Relaxed structures from a DFT study of Se on As's site at the Ga core of the 90° Shockley partial in GaAs (F-43m)

They can include metastable forms and reference structures, such as a clean host or a free molecule. Learned potentials proposed many of the starting structures, and made any amorphous part.

The defect in the dipole's cell (As287Ga288Se, charge +2, net moment 1 μB), relaxed in r2SCAN:
576
Lattice="19.6274 -19.6999 0.0151 21.968 19.6999 -0.0305 0 0 16.0337" pbc="T T T"
Ga 22.718 -15.989 0.01
As 15.679 -13.531 0.009
Ga 17.997 -12.706 0.011
Ga 24.9 -12.678 0.006
As 10.981 -10.257 0.02
As 17.968 -10.248 0.008
Ga 20.285 -9.43 0.007
As 20.323 -6.973 0.007
As 27.202 -6.988 0
Ga 22.64 -6.151 0.004
Ga 29.506 -6.199 0.019
Ga 8.594 -6.129 0.014
Ga 15.701 -6.141 0.003
As 8.506 -3.667 0.01
As 15.825 -3.683 0.002
As 22.762 -3.693 0.002
As 29.563 -3.743 0.012
Ga 3.805 -2.878 0.009
Ga 18.187 -2.868 0.006
Ga 25.082 -2.863 -0.006
As 18.514 -0.423 0.015
Ga 1.098 0.415 0.014
Ga 7.905 0.387 0.032
Ga 20.843 0.422 -0.007
As 35.447 2.825 0.002
As 21.139 2.869 -0.001
As 14.36 2.999 -0.008
Ga 23.472 3.706 -0.005
Ga 37.757 3.712 -0.014
Ga 16.647 3.754 -0.002
As 30.602 6.102 0.029
As 16.712 6.187 0.006
As 23.582 6.16 -0.002
Ga 19.008 6.991 -0.002
Ga 25.912 6.971 0.002
Ga 32.939 6.954 -0.002
As 12.137 9.418 -0.012
As 19.025 9.437 0.003
As 25.947 9.433 -0.002
Ga 14.436 10.21 0.027
Ga 21.322 10.262 -0.007
Ga 28.273 10.252 0.009
As 21.281 12.717 -0.011
As 28.247 12.718 -0.009
Ga 16.691 13.464 -0.009
Ga 23.583 13.537 -0.015
As 23.471 15.994 -0.025
Ga 18.85 16.797 -0.022
As 3.443 -0.423 0.064
Ga 30.588 3.616 0.084
As 14.406 12.646 0.069
Ga 31.874 -3.016 0.216
Ga 13.898 0.617 0.262
As 32.432 -0.626 0.724
Ga 11.638 0.633 1.26
As 34.726 -0.618 1.739
Ga 12.174 -6.054 1.948
As 12.229 -3.562 1.86
As 28.79 -0.476 1.948
Ga 24.324 0.426 1.933
As 10.979 2.944 1.885
Ga 8.704 7.023 1.949
As 16.986 -16.816 2.008
Ga 19.287 -15.981 2.012
As 19.17 -13.531 2.01
As 26.052 -13.509 1.99
Ga 14.47 -12.745 2.015
Ga 21.471 -12.709 2.008
As 14.466 -10.262 2.009
As 21.439 -10.257 2.006
As 28.309 -10.252 1.99
Ga 30.619 -9.502 2.002
Ga 9.816 -9.4 2.027
Ga 16.799 -9.433 2.015
Ga 23.74 -9.433 2.006
As 30.607 -7.078 2.009
As 16.839 -6.965 2.02
As 23.77 -6.982 2.005
As 9.828 -6.906 2.012
Ga 19.176 -6.152 2.013
Ga 26.073 -6.173 2.001
As 5.019 -3.682 2.02
As 19.304 -3.692 2.019
As 26.166 -3.717 1.998
Ga 35.107 -3.037 2.007
Ga 21.642 -2.859 2.004
Ga 28.47 -2.933 2.013
Ga 14.674 -2.818 1.986
As 21.967 -0.412 1.987
Ga 4.626 0.425 2.05
Ga 17.477 0.418 2.047
Ga 39.273 0.432 1.969
As 4.242 2.872 1.996
As 17.71 2.871 2.007
As 24.635 2.871 1.988
Ga 34.156 3.572 2.008
Ga 20.02 3.699 2.006
Ga 27.009 3.667 1.998
Ga 6.491 3.754 1.953
Ga 13.223 3.836 1.965
As 27.088 6.136 2
As 34.102 6.073 1.994
As 13.276 6.249 2.002
As 20.127 6.153 2.004
Ga 29.436 6.938 2.04
Ga 15.584 6.992 2.011
Ga 22.437 6.985 2.003
As 15.585 9.424 2.026
As 22.472 9.442 2
As 29.462 9.426 2.013
Ga 17.876 10.242 2.008
Ga 24.786 10.264 2
As 17.834 12.689 2.007
As 24.759 12.726 1.993
Ga 20.119 13.523 1.995
Ga 27.076 13.554 1.997
As 20.007 15.976 1.982
Ga 22.286 16.813 1.978
As 21.964 19.271 1.982
Ga 32.893 -6.3 2.116
Ga 7.34 -2.827 2.054
As 15.169 -0.401 2.08
As 31.71 2.77 2.137
As 32.855 -3.871 2.24
As 7.019 -0.366 2.166
Ga 31.034 0.396 2.453
As 11.655 -0.354 3.624
Ga 11.148 -2.772 3.917
As 38.079 -0.43 3.912
Ga 27.644 0.404 3.902
Ga 35.693 0.415 3.877
Ga 9.888 3.821 3.912
As 9.854 6.244 3.942
As 20.444 -16.823 4.014
Ga 22.727 -15.984 4.013
As 15.677 -13.542 4.013
As 22.618 -13.539 4.011
Ga 17.997 -12.716 4.012
Ga 24.905 -12.717 4.004
As 10.981 -10.265 4.025
As 17.971 -10.258 4.012
As 24.868 -10.274 4.007
Ga 27.16 -9.471 3.998
Ga 13.302 -9.392 4.004
Ga 20.288 -9.439 4.01
As 20.327 -6.983 4.011
As 27.159 -7.041 4.006
As 13.322 -6.9 3.983
Ga 29.469 -6.332 4.012
Ga 22.64 -6.155 4.007
Ga 15.68 -6.113 4.022
Ga 8.667 -6.036 4.024
As 29.46 -3.919 4.001
As 36.239 -3.768 4.031
As 22.76 -3.701 4.004
As 15.775 -3.645 4.032
As 8.685 -3.526 4.022
Ga 3.787 -2.889 4.015
Ga 18.159 -2.851 4.019
Ga 25.074 -2.876 3.999
As 3.453 -0.43 4.01
As 25.345 -0.424 3.973
Ga 1.128 0.424 3.992
Ga 20.867 0.421 4.023
As 28.149 2.826 4.024
As 14.279 2.885 3.959
As 21.151 2.871 4.005
As 35.42 2.857 3.994
As 7.606 3.003 3.985
Ga 16.587 3.691 4.006
Ga 23.486 3.701 3.997
Ga 37.757 3.701 3.976
As 16.683 6.143 4.014
As 23.595 6.162 4.001
Ga 32.94 6.94 4.007
Ga 12.147 7.029 4.004
Ga 18.986 6.963 4.007
Ga 25.926 6.982 4.001
As 19.014 9.414 4.007
As 12.133 9.451 4.01
As 25.968 9.452 4
Ga 14.445 10.199 4.039
Ga 21.312 10.249 4.005
Ga 28.298 10.287 4.009
As 21.274 12.705 3.999
As 28.301 12.772 3.996
Ga 16.692 13.483 4.019
Ga 23.574 13.527 3.995
As 23.458 15.983 3.984
Ga 18.853 16.818 3.979
As 18.512 -0.407 4.078
Ga 14.005 0.427 4.059
Ga 30.57 3.609 4.132
As 30.596 6.095 4.072
As 14.425 12.626 4.079
Ga 31.669 -3.043 4.244
Ga 8.016 0.611 4.217
As 31.152 -0.64 4.772
Ga 10.395 0.625 5.456
As 28.849 -0.624 5.762
As 34.777 -0.481 5.924
Ga 39.251 0.422 5.925
As 10.947 2.962 5.918
As 16.966 -16.823 6.014
Ga 19.275 -15.992 6.017
As 19.16 -13.539 6.02
As 26.052 -13.502 6.018
Ga 14.507 -12.702 6.017
Ga 21.464 -12.718 6.016
As 21.431 -10.265 6.017
As 28.312 -10.252 6
As 14.484 -10.234 6.005
Ga 30.615 -9.476 6.03
Ga 9.816 -9.405 6.03
Ga 16.814 -9.424 6.014
Ga 23.731 -9.442 6.008
As 16.854 -6.964 6.01
As 23.756 -6.995 6.014
As 30.605 -7.05 6.039
As 9.826 -6.911 6.029
Ga 19.187 -6.152 6.013
Ga 26.059 -6.201 6.011
Ga 12.171 -6.063 6.006
As 26.126 -3.757 6.012
As 5.004 -3.704 6.013
As 19.315 -3.697 6.009
As 12.223 -3.569 5.997
Ga 28.425 -3.027 5.986
Ga 7.322 -2.855 6.011
Ga 21.652 -2.865 6.009
Ga 35.08 -2.944 6.017
As 21.982 -0.419 6.017
Ga 4.502 0.432 6.02
Ga 24.303 0.437 5.997
As 4.242 2.884 6.002
As 17.691 2.866 6.016
As 24.619 2.881 6.009
Ga 13.258 3.736 5.982
Ga 20.014 3.689 6.007
Ga 26.976 3.695 6.001
Ga 34.236 3.689 6.036
Ga 6.5 3.762 6.018
As 20.124 6.147 6.011
As 13.262 6.177 5.995
As 27.077 6.156 6.013
As 34.155 6.151 6.01
Ga 8.712 7.016 5.959
Ga 15.565 6.968 6.021
Ga 22.437 6.975 6.005
Ga 29.42 6.966 6.048
As 15.579 9.406 6.04
As 22.471 9.434 6.006
As 29.456 9.443 6.022
Ga 17.875 10.224 6.012
Ga 24.786 10.253 6.004
As 17.842 12.668 6.01
As 24.754 12.714 5.998
Ga 20.12 13.528 6.001
Ga 27.07 13.535 5.996
As 20.009 15.987 5.987
Ga 22.291 16.823 5.987
As 21.98 19.283 5.959
Ga 32.902 -6.288 6.093
Ga 14.636 -2.785 6.055
As 6.814 -0.42 6.087
Ga 17.315 0.424 6.069
As 32.868 -3.856 6.173
As 14.906 -0.331 6.192
As 31.91 2.823 6.151
Ga 32.551 0.442 6.459
As 10.178 -0.416 7.702
Ga 10.826 -2.818 7.919
As 25.503 -0.422 7.939
Ga 27.897 0.417 7.898
Ga 35.931 0.391 7.878
Ga 9.877 3.806 7.938
As 20.44 -16.825 8.023
Ga 22.725 -15.988 8.02
As 15.679 -13.53 8.025
As 22.623 -13.535 8.02
Ga 17.998 -12.706 8.025
Ga 24.9 -12.673 8.004
As 10.981 -10.257 8.038
As 17.968 -10.248 8.024
As 24.881 -10.234 8.015
Ga 13.313 -9.419 8.013
Ga 20.286 -9.43 8.02
Ga 27.183 -9.43 8.003
As 20.323 -6.973 8.023
As 27.202 -6.986 8.016
As 13.353 -6.944 7.99
Ga 22.64 -6.151 8.019
Ga 29.506 -6.198 8.036
Ga 8.595 -6.135 8.037
Ga 15.702 -6.141 8.016
As 36.23 -3.794 8.004
As 8.506 -3.671 8.041
As 15.828 -3.684 8.01
As 22.763 -3.693 8.018
As 29.562 -3.742 8.03
Ga 3.816 -2.874 8.027
Ga 18.19 -2.868 8.017
Ga 25.082 -2.863 8.01
As 18.524 -0.423 8.015
As 38.228 -0.438 7.96
Ga 1.122 0.419 8.019
Ga 20.85 0.422 7.999
As 35.448 2.826 8.018
As 7.646 2.881 8
As 21.141 2.87 8.014
As 28.185 2.855 7.982
As 14.36 3.001 8.019
Ga 23.473 3.707 8.011
Ga 37.758 3.713 8.001
Ga 16.648 3.756 8.023
As 30.602 6.102 8.047
As 9.847 6.227 7.96
As 16.713 6.189 8.025
As 23.583 6.161 8.015
Ga 12.151 6.995 7.997
Ga 19.01 6.993 8.017
Ga 25.913 6.972 8.018
Ga 32.939 6.954 8.015
As 12.138 9.42 8.005
As 19.026 9.439 8.02
As 25.948 9.433 8.015
Ga 14.436 10.211 8.044
Ga 21.324 10.264 8.011
Ga 28.273 10.251 8.027
As 21.284 12.72 8.006
As 28.247 12.718 8.011
Ga 16.691 13.465 8.007
Ga 23.587 13.541 8.003
As 23.479 15.999 7.992
Ga 18.851 16.798 7.994
As 3.483 -0.415 8.066
Ga 7.905 0.406 8.098
Ga 30.587 3.616 8.101
As 14.406 12.648 8.086
Ga 31.874 -3.016 8.233
Ga 13.897 0.619 8.287
As 32.431 -0.626 8.741
Ga 11.659 0.597 9.341
As 34.726 -0.617 9.755
As 12.247 -3.577 9.875
Ga 24.324 0.426 9.949
As 10.97 2.924 9.905
Ga 6.443 3.803 9.9
As 16.985 -16.816 10.024
Ga 19.286 -15.981 10.027
As 19.168 -13.53 10.025
As 26.049 -13.478 10.01
Ga 14.47 -12.744 10.031
Ga 21.467 -12.705 10.019
As 14.466 -10.262 10.025
As 21.437 -10.254 10.022
As 28.307 -10.245 10.006
Ga 30.62 -9.5 10.018
Ga 9.817 -9.4 10.046
Ga 16.799 -9.432 10.03
Ga 23.737 -9.429 10.021
As 30.607 -7.077 10.026
As 16.839 -6.964 10.035
As 23.768 -6.98 10.022
As 9.83 -6.906 10.034
Ga 19.176 -6.151 10.028
Ga 26.073 -6.172 10.018
Ga 12.18 -6.063 9.963
As 5.026 -3.674 10.042
As 19.304 -3.691 10.033
As 26.165 -3.717 10.016
Ga 35.107 -3.036 10.024
Ga 21.642 -2.859 10.019
Ga 28.469 -2.932 10.03
Ga 14.691 -2.814 9.997
As 28.788 -0.476 9.966
As 21.967 -0.411 10.001
Ga 17.504 0.415 10.05
Ga 39.278 0.432 9.977
As 4.231 2.867 10.026
As 17.719 2.87 10.024
As 24.636 2.871 10.004
Ga 34.156 3.572 10.024
Ga 20.025 3.701 10.022
Ga 27.009 3.667 10.014
Ga 13.221 3.829 9.997
As 27.088 6.136 10.017
As 34.102 6.072 10.01
As 13.274 6.243 10.021
As 20.131 6.154 10.021
Ga 8.709 7.033 9.952
Ga 15.583 6.99 10.03
Ga 22.439 6.987 10.02
As 15.584 9.423 10.044
As 22.474 9.445 10.018
As 29.463 9.426 10.03
Ga 17.876 10.242 10.025
Ga 24.789 10.267 10.017
As 17.834 12.688 10.023
As 24.763 12.73 10.011
Ga 20.119 13.523 10.012
Ga 27.08 13.56 10.017
As 20.007 15.977 9.998
Ga 22.286 16.813 9.993
As 21.971 19.273 9.984
Ga 32.893 -6.3 10.133
Ga 7.345 -2.809 10.089
As 15.211 -0.402 10.078
Ga 4.63 0.417 10.082
Ga 29.436 6.938 10.057
As 7.012 -0.338 10.223
As 31.709 2.77 10.154
As 32.855 -3.871 10.257
Ga 31.033 0.396 10.471
As 11.77 -0.376 11.659
Ga 11.19 -2.767 11.932
As 38.082 -0.43 11.923
Ga 27.642 0.404 11.92
Ga 35.695 0.415 11.892
Ga 9.953 3.839 11.934
As 20.435 -16.825 12.031
Ga 22.711 -15.975 12.034
As 15.676 -13.542 12.03
As 22.608 -13.533 12.029
Ga 17.996 -12.714 12.029
Ga 24.889 -12.706 12.024
As 10.982 -10.267 12.043
As 17.97 -10.256 12.029
As 24.864 -10.267 12.025
Ga 27.159 -9.47 12.015
Ga 13.304 -9.393 12.022
Ga 20.286 -9.436 12.027
As 20.325 -6.98 12.028
As 27.158 -7.04 12.023
As 13.325 -6.903 12.002
Ga 29.468 -6.331 12.029
Ga 22.639 -6.153 12.025
Ga 15.681 -6.113 12.038
Ga 8.672 -6.02 12.044
As 29.459 -3.918 12.018
As 36.238 -3.769 12.047
As 22.757 -3.698 12.021
As 15.78 -3.645 12.049
As 8.701 -3.504 12.049
Ga 3.779 -2.89 12.032
Ga 18.163 -2.85 12.036
Ga 25.072 -2.876 12.016
As 3.428 -0.433 12.025
As 25.341 -0.423 11.992
Ga 1.114 0.42 12.006
Ga 20.872 0.421 12.04
As 28.148 2.826 12.041
As 14.291 2.87 11.977
As 21.155 2.871 12.022
As 35.419 2.857 12.01
Se 7.572 3.03 12.008
Ga 16.59 3.689 12.021
Ga 23.488 3.702 12.013
Ga 37.756 3.701 11.992
As 16.685 6.141 12.03
As 23.597 6.163 12.018
As 9.836 6.252 11.957
Ga 32.94 6.94 12.024
Ga 12.145 7.023 12.021
Ga 18.987 6.963 12.024
Ga 25.927 6.984 12.018
As 12.128 9.446 12.027
As 19.013 9.414 12.024
As 25.97 9.454 12.017
Ga 21.311 10.248 12.021
Ga 28.301 10.292 12.026
As 21.272 12.704 12.016
As 28.306 12.779 12.015
Ga 16.691 13.481 12.035
Ga 23.572 13.525 12.012
As 23.453 15.981 12.001
Ga 18.853 16.817 11.995
As 18.521 -0.407 12.094
Ga 14.068 0.398 12.068
Ga 30.57 3.608 12.149
As 30.597 6.094 12.089
Ga 14.442 10.196 12.056
As 14.423 12.623 12.096
Ga 31.669 -3.043 12.261
Ga 8.114 0.529 12.303
As 31.152 -0.64 12.789
Ga 10.351 0.614 13.347
As 28.849 -0.624 13.779
As 34.781 -0.481 13.94
Ga 39.246 0.42 13.942
As 10.942 2.932 13.933
As 16.96 -16.825 14.031
Ga 19.268 -15.992 14.035
As 19.157 -13.538 14.037
As 26.048 -13.488 14.033
Ga 14.508 -12.702 14.035
Ga 21.459 -12.714 14.039
As 21.428 -10.262 14.035
As 28.309 -10.251 14.018
As 14.484 -10.233 14.024
Ga 30.614 -9.477 14.048
Ga 9.817 -9.403 14.046
Ga 16.814 -9.422 14.032
Ga 23.728 -9.44 14.03
As 16.852 -6.962 14.029
As 23.754 -6.993 14.031
As 9.829 -6.909 14.044
Ga 19.186 -6.15 14.032
Ga 26.059 -6.201 14.029
Ga 12.174 -6.063 14.025
As 26.126 -3.757 14.029
As 4.997 -3.707 14.027
As 19.313 -3.695 14.03
As 12.232 -3.573 14.021
Ga 28.425 -3.027 14.004
Ga 21.65 -2.864 14.029
Ga 35.081 -2.945 14.034
Ga 7.302 -2.83 14.026
As 21.977 -0.417 14.04
Ga 24.3 0.437 14.017
As 4.218 2.867 14.015
As 17.698 2.865 14.03
As 24.618 2.881 14.027
Ga 13.249 3.726 13.986
Ga 20.018 3.689 14.023
Ga 26.976 3.696 14.019
As 20.125 6.146 14.027
As 13.26 6.169 14.01
As 27.077 6.156 14.03
As 34.156 6.151 14.027
Ga 8.714 7.018 13.99
Ga 15.563 6.964 14.035
Ga 22.437 6.974 14.021
As 22.47 9.432 14.023
As 29.457 9.444 14.038
Ga 17.873 10.221 14.028
Ga 24.785 10.251 14.021
As 17.84 12.666 14.027
As 24.751 12.711 14.014
Ga 20.118 13.526 14.018
Ga 27.066 13.535 14.012
As 20.005 15.984 14.004
Ga 22.285 16.821 14.004
As 21.971 19.282 13.977
As 30.605 -7.051 14.056
Ga 32.901 -6.289 14.11
Ga 14.643 -2.788 14.075
As 6.736 -0.408 14.098
Ga 4.455 0.403 14.056
Ga 17.33 0.421 14.091
Ga 34.237 3.689 14.053
Ga 6.442 3.79 14.116
Ga 29.421 6.967 14.065
As 15.577 9.403 14.056
As 32.868 -3.857 14.189
As 14.934 -0.337 14.216
As 31.91 2.822 14.167
Ga 32.553 0.441 14.475
As 10.189 -0.395 15.635
Ga 10.819 -2.79 15.923
Ga 27.897 0.417 15.915
Ga 35.931 0.39 15.897
Ga 9.874 3.801 15.948
As 20.434 -16.826 16.039
As 22.621 -13.537 16.038
As 24.881 -10.238 16.032
Ga 13.312 -9.418 16.033
Ga 27.183 -9.433 16.025
As 13.352 -6.941 16.011
As 36.229 -3.795 16.021
As 25.503 -0.422 15.957
As 38.228 -0.438 15.98
As 7.647 2.87 16.013
As 28.185 2.855 16
As 9.847 6.223 15.982
Ga 12.15 6.993 16.011
